1. CuFSSr (P4/nmm, #129): DFT-r2SCAN static dielectric constant 12
2. CrO6Y2 (C2/c, #15), conduction electrons: HSE06 + SOC S at carrier concentration 1e+18 cm⁻³ and T = 300 K -692 μV K⁻¹, S at carrier concentration 1e+19 cm⁻³ and T = 300 K -495 μV K⁻¹, S at carrier concentration 1e+20 cm⁻³ and T = 300 K -301 μV K⁻¹, S at carrier concentration 1e+21 cm⁻³ and T = 300 K -138 μV K⁻¹
3. AgInSnSe4 (I-4): r2SCAN+rVV10 root-mean-square displacement of silver along the c axis at 298 K 0.167 Å, root mean square atomic displacement (Ag, ⊥ c, 298 K) 0.167 Å, root-mean-square displacement of indium along the c axis at 298 K 0.120 Å, root mean square atomic displacement (In, ⊥ c, 298 K) 0.132 Å, root-mean-square displacement of tin along the c axis at 298 K 0.112 Å, root mean square atomic displacement (Sn, ⊥ c, 298 K) 0.115 Å
4. Zn2AlAsO6 (C2/c), electrons: HSE06 + SOC S at carrier concentration 1e+18 cm⁻³ and T = 600 K -441 μV K⁻¹, S at carrier concentration 1e+19 cm⁻³ and T = 600 K -248 μV K⁻¹, S at carrier concentration 1e+20 cm⁻³ and T = 600 K -89 μV K⁻¹
5. GaS (C2/m, #12), at 600 kelvin: r2SCAN+rVV10 lattice thermal conductivity κL in the a direction 2.1 W/m-K, b-axis lattice thermal conductivity 11 W/m-K, κph ∥ c 2.6 W/m-K
6. AlMgO5P (P21/c, #14), conduction electrons: r2SCAN + SOC S at carrier concentration 1e+18 cm⁻³ and T = 300 K -403 μV K⁻¹, S at carrier concentration 1e+19 cm⁻³ and T = 300 K -212 μV K⁻¹, S at carrier concentration 1e+20 cm⁻³ and T = 300 K -67 μV K⁻¹
7. CaP2N4 (Cc), at 600 K: DFT-r2SCAN median mean free path (MFP) of heat-conducting phonons 7.2 nm, median phonon group velocity (heat-carrying modes) 3.7 km s⁻¹, median lifetime of heat-carrying phonons 2.0 ps
8. As2Er2Ni (P63/mmc, #194), conduction electrons: DFT-HSE06 S at carrier concentration 1e+18 cm⁻³ and T = 600 K -20 μV K⁻¹, S at carrier concentration 1e+19 cm⁻³ and T = 600 K -20 μV K⁻¹, S at carrier concentration 1e+20 cm⁻³ and T = 600 K -22 μV K⁻¹, S at carrier concentration 1e+21 cm⁻³ and T = 600 K -30 μV K⁻¹